Calculations on Na3Dy2(BO3)3 (space group Amm2) with r²SCAN shifted to the HSE06 gap yield a RI (long-wavelength limit) of 1.71, a high-frequency dielectric constant of 2.92, a refractive index at 589 nm of 1.73, an optical birefringence (λ → ∞) of 0.019, a Δn(589 nm) of 0.020 and an Abbe coefficient of 58. Calculations on C2H14F4N2O2V (space group P-1) with r²SCAN+U+rVV10 shifted to the HSE06 gap yield a RI (long-wavelength limit) of 1.54, a high-frequency dielectric constant of 2.36, a refractive index at 589 nm of 1.55, an optical birefringence (λ → ∞) of 0.120, a Δn(589 nm) of 0.128 and an Abbe coefficient of 65. Calculations on YFe2Br8 (space group Cm) with r²SCAN+U+rVV10 shifted to the HSE06 gap yield a RI (long-wavelength limit) of 1.99, a high-frequency dielectric constant of 3.96, a refractive index at 589 nm of 2.10, an optical birefringence (λ → ∞) of 0.136, a Δn(589 nm) of 0.126 and a direct absorption onset at α = 1 μm⁻¹ of 1.75 eV. Calculations on RaMnPoO6 (space group P312) with r²SCAN shifted to the HSE06 gap yield a RI (long-wavelength limit) of 2.10, a high-frequency dielectric constant of 4.41, a refractive index at 589 nm of 2.19, an optical birefringence (λ → ∞) of 0.156, a Δn(589 nm) of 0.197 and an Abbe coefficient of 14. With r²SCAN+rVV10 shifted to the HSE06 gap, we obtain for K2CdBiH (space group P21/m) a RI (long-wavelength limit) of 2.80, a high-frequency dielectric constant of 7.84, a refractive index at 589 nm of 3.72, an optical birefringence (λ → ∞) of 0.640, a Δn(589 nm) of 1.446 and a direct absorption onset at α = 1 μm⁻¹ of 1.26 eV. Calculations on KTl2I3 (space group Immm) with r²SCAN shifted to the HSE06 gap + spin-orbit coupling yield a RI (long-wavelength limit) of 2.21, a high-frequency dielectric constant of 4.87, a refractive index at 589 nm of 2.38, an optical birefringence (λ → ∞) of 0.054, a Δn(589 nm) of 0.101 and an Abbe coefficient of 7.8. With r²SCAN shifted to the HSE06 gap, we obtain for SrCaB2O5 (space group Pbca) a RI (long-wavelength limit) of 1.65, a high-frequency dielectric constant of 2.72, a refractive index at 589 nm of 1.66, an optical birefringence (λ → ∞) of 0.032, a Δn(589 nm) of 0.033 and an Abbe coefficient of 66. Calculations on KNaPtF6 (space group P312) with r²SCAN shifted to the HSE06 gap yield a RI (long-wavelength limit) of 1.48, a high-frequency dielectric constant of 2.19, a refractive index at 589 nm of 1.49, an optical birefringence (λ → ∞) of 0.015, a Δn(589 nm) of 0.016 and an Abbe coefficient of 52.